{"formula": "MgGaF5", "sg": "P-1", "xc": "PBEsol", "shear modulus (Hill average) [GPa]": 29.62, "Young's modulus (Hill average) [GPa]": 69.88, "longitudinal speed of sound in a polycrystal [km/s]": 4.598, "transverse speed of sound in a polycrystal [km/s]": 2.873, "elastic Debye temperature [K]": 406.1}